{"compound": "rutile RuO₂", "experiment": "formation enthalpy -1.054 eV/atom", "method": "r2SCAN+rVV10", "E_form [eV per atom]": -1.24}
{"compound": "F4 Lu1 Se1 Y1", "space_group": "R3m, rhombohedral", "method": "DFT (r2SCAN)", "E_form [eV per atom]": -3.85}
{"compound": "LuAl2SbTe6", "space_group": "Pm", "method": "r2SCAN+D3", "E_form [eV per atom]": -0.64}
{"compound": "Ag1 Lu1 Sn2", "space_group": "P4/mmm, tetragonal", "method": "DFT (r2SCAN)", "E_form [eV per atom]": -0.34}
{"compound": "Ag1 I6 Ta1", "space_group": "C222₁, orthorhombic", "method": "r2SCAN+rVV10", "E_form [eV per atom]": -0.42}
{"compound": "Ag1 F8 Ru1", "space_group": "P4/nmm, tetragonal", "method": "DFT-PBE", "E_form [eV per atom]": -1.46}
{"compound": "B6 Li1 Y2", "space_group": "P4/mbm, tetragonal", "method": "DFT-PBE", "E_form [eV per atom]": -0.43}
{"compound": "RbTiTaO5", "space_group": "P21/m", "method": "DFT (r2SCAN)", "E_form [eV per atom]": -3.04}
{"compound": "Fe1 Rh2 Si1", "space_group": "I4/mmm, tetragonal", "method": "DFT (r2SCAN)", "E_form [eV per atom]": -0.56}
{"compound": "Nb2 O6 Sr1", "space_group": "P6₃/mcm, hexagonal", "method": "DFT (r2SCAN)", "E_form [eV per atom]": -3.09}
{"compound": "Br1 H2 O2 Sc1", "space_group": "Pnma, orthorhombic", "method": "r2SCAN+rVV10", "E_form [eV per atom]": -2.07}
{"compound": "Ca4 In2 Te5", "space_group": "P3̄m1, trigonal", "method": "DFT (r2SCAN)", "E_form [eV per atom]": -1.45}